Simulation summary

With r2SCAN ΔSCF on r2SCAN+rVV10 geometries, we obtain for a C atom (bonded to O and 2 C, and to 2 Ta of the surface) of intact adsorbed acetylacetone (enol) on clean Ta(110) (areal coverage of 0.81 per square nanometer) (remark: its lab check passed, but had no case like this) a C 1s binding energy (referenced to the Fermi level, calibrated to one measured line) of 285.74 eV.